compound	symmetry	case	theory	remark	result	measured
Sr₂Ag₃InGa₄	P4̄m2, #115	-	r2SCAN+SOC	-	density of states within about 0.4 eV of the Fermi level 0.440 states/eV per atom	-
La9Al3N2	P-3m1	Cd substituting for Al (site 2 of 2), 1 in 6	HSE12s	-	density of states within about 0.4 eV of the Fermi level 0.686 states/eV per atom	-
MgAuAg₃	C2/c, #15	Li at the Mg position, sublattice concentration 1/6	GGA-PBEsol	-	density of states within about 0.4 eV of the Fermi level 0.264 states/eV per atom	-
tetragonal YC2	I4/mmm	(001) surface, 6.1 Å film	HSE	-	calculated band gap 0.00 eV	bulk YC2 (CaC2 type (C11a), body-centred tetragonal, I4/mmm): band gap = 0 eV (a metal, no gap)
CdAl₄SbAs₃Se	Pm, #6	-	B1WC	-	calculated band gap 1.68 eV	-
Ta₁₀Ga₆N	P3̄1m, #162	Al at the Ga position, sublattice concentration 1/12	r2SCAN+SOC	doubtful: the average over energy may be far from the value at the Fermi level itself, and can even change the other way	density of states within about 0.4 eV of the Fermi level 0.367 states/eV per atom	-
Sn₄GeS₄Se₆	P3m1, #156	In at the Sn position (site 2 of 4), sublattice concentration 1/12	SCAN+rVV10	doubtful: it includes the strain energy of another functional's geometry	substitution energy 0.29 eV	-
A15 Nb₃Ir	-	Bi at the Ir position, sublattice concentration 1/8	optB86b-vdW	doubtful: it includes the strain energy of another functional's geometry	substitution energy 2.53 eV	-